Sn2S3Te (Ima2) by GGA-PBEsol → electronic density of states near the Fermi level (within about 0.4 eV) 0.202 states/eV per atom
V5B2Pb (I4/mcm) by LDA (VWN) → electronic density of states near the Fermi level (within about 0.4 eV) 0.649 states/eV per atom
Cu (Fm-3m), neutral H interstitial, 27-atom cell by vdW-DF-cx → electronic density of states near the Fermi level (within about 0.4 eV) 0.273 states/eV per atom
In2NAs (R3m), cadmium at the indium position (3-fold site), substituted fraction x = 1/14 by GGA-PBEsol → electronic density of states near the Fermi level (within about 0.4 eV) 0.178 states/eV per atom
bcc tantalum by GGA-PBE → electronic density of states near the Fermi level (within about 0.4 eV) 1.308 states/eV per atom, orientationally averaged unscreened plasma frequency 8.723 eV, orientation-averaged ρλ product 4.288 10⁻¹⁶ Ω m² [observed: plasma energy = 6.2 eV]
MoWSi2C4 (P3m1) by r2SCAN+SOC → electronic density of states near the Fermi level (within about 0.4 eV) 0.398 states/eV per atom
Li-Ag-In compound Li2AgIn (F-43m), neutral lithium-site vacancy (next to 4 In and 4 Li), 32-atom simulation cell by r²SCAN → electronic density of states near the Fermi level (within about 0.4 eV) 0.328 states/eV per atom
Ti5Al2C3 (R-3m), Hf substituting for Ti (site 1 of 3), 1 in 20 by GGA-PBE → electronic density of states near the Fermi level (within about 0.4 eV) 0.337 states/eV per atom
SnHfIn2Cu2O8 (Imm2) by LDA → electronic density of states near the Fermi level (within about 0.4 eV) 0.404 states/eV per atom, spin polarization near the Fermi level -10.58 %, maximum local spin moment 0.078 Bohr magnetons
Sn2SiGe3 (P3m1) by LDA → electronic density of states near the Fermi level (within about 0.4 eV) 0.078 states/eV per atom
strontium indium cadmium antimonide (SrInCdSb2) (P3m1), tin at the antimony position (next to 1 Cd and 3 In), 16.7% Sn doping by r²SCAN → electronic density of states near the Fermi level (within about 0.4 eV) 0.261 states/eV per atom
CuO (P42/mmc) by vdW-DF-C09 → electronic density of states near the Fermi level (within about 0.4 eV) 0.550 states/eV per atom
Hf3Zr3O2 (P321) by SCAN → electronic density of states near the Fermi level (within about 0.4 eV) 0.567 states/eV per atom
La-Ni-Pt compound LaNi2Pt3 (Cmmm) by GGA-PBE → electronic density of states near the Fermi level (within about 0.4 eV) 0.950 states/eV per atom, spin polarization near the Fermi level -15.04 %, maximum local spin moment 0.332 Bohr magnetons
zirconium titanium tin sulfide (ZrTi2SnS8) (C2/m), chlorine at the sulfur position (site 4 of 4), 6.25% Cl doping by GFN1-xTB (tight binding) (remark: doubtful: it relaxed to a cell whose proportions differ from the given one's by over 8%) → electronic density of states near the Fermi level (within about 0.4 eV) 0.471 states/eV per atom
paramelaconite (Cu4O3), neutral oxygen-site vacancy (site 1 of 2), 28-atom simulation cell by GGA-PBE → electronic density of states near the Fermi level (within about 0.4 eV) 0.465 states/eV per atom, spin polarization near the Fermi level -8.74 %, maximum local spin moment 0.203 Bohr magnetons
BiGaSr3Ba3O2 (P-4m2) by GGA-PBE → electronic density of states near the Fermi level (within about 0.4 eV) 0.334 states/eV per atom
hafnium aluminum niobium carbide (Hf4AlNbC6) (C2) by GGA-PBE → electronic density of states near the Fermi level (within about 0.4 eV) 0.175 states/eV per atom, ΔE_mix vs. C2/m Hf5NbC6 and C2/m Al5NbC6 53.72 meV atom⁻¹
scandium titanium nitride (Sc3TiN4) (Pm-3m) by GGA-PBE → electronic density of states near the Fermi level (within about 0.4 eV) 0.173 states/eV per atom
titanium tantalum niobium carbide (TiTaNbC3) (P-3m1) by LDA → electronic density of states near the Fermi level (within about 0.4 eV) 0.309 states/eV per atom
Hf4AuAgAl6 (C2/m), neutral Au-on-Hf antisite (next to 2 Ag, 9 Al, 1 Au and 4 Hf), 36-atom cell by GGA-PBEsol → electronic density of states near the Fermi level (within about 0.4 eV) 0.560 states/eV per atom
nickel iridium silicide (Ni3IrSi4) (Pm), arsenic at the silicon position (site 4 of 4), substituted fraction x = 1/16 by GGA-PBE → electronic density of states near the Fermi level (within about 0.4 eV) 0.302 states/eV per atom
zirconium titanium nitride (ZrTiN2) (P4/mmm), oxygen at the nitrogen position (next to 4 Ti and 2 Zr), 25% O doping by LDA → electronic density of states near the Fermi level (within about 0.4 eV) 0.522 states/eV per atom
Ta3C2Si (P63/mmc) by GGA-PBEsol → electronic density of states near the Fermi level (within about 0.4 eV) 0.439 states/eV per atom
Si2CGe (Pmn21) by r²SCAN → electronic density of states near the Fermi level (within about 0.4 eV) 0.106 states/eV per atom
Au-Sn compound AuSn2 (Fm-3m), neutral tin-site vacancy, 24-atom simulation cell by r2SCAN+rVV10 → electronic density of states near the Fermi level (within about 0.4 eV) 0.419 states/eV per atom
HfTi2NbN4 (P3m1), Zr substituting for Ti (site 1 of 2), 1 in 8 by GGA-PBE → electronic density of states near the Fermi level (within about 0.4 eV) 0.396 states/eV per atom
osmium ruthenium boride (OsRu3B8) (Amm2), neutral ruthenium-site vacancy (site 2 of 2), 36-atom simulation cell by r²SCAN → electronic density of states near the Fermi level (within about 0.4 eV) 0.193 states/eV per atom
Nb2InScS4Se4 (Cm) by r2SCAN+rVV10 → electronic density of states near the Fermi level (within about 0.4 eV) 0.174 states/eV per atom
SnTiS3Te (P3m1), phosphorus at the sulfur position (site 3 of 3), (0001) biaxial strain ε_∥ = -0.5% (ordered-cell indexing), 8.33% P by LDA → electronic density of states near the Fermi level (within about 0.4 eV) 0.290 states/eV per atom
FeCoSi (P-3m1), under -1.2% of biaxial strain in the (0001) plane (on the ordered crystal's own axes) by LDA → electronic density of states near the Fermi level (within about 0.4 eV) 0.700 states/eV per atom, spin polarization near the Fermi level -19.01 %, maximum local spin moment 2.759 Bohr magnetons
tantalum tungsten molybdenum nitride (TaW2MoN4) (P3m1) by GGA-PBEsol → electronic density of states near the Fermi level (within about 0.4 eV) 0.664 states/eV per atom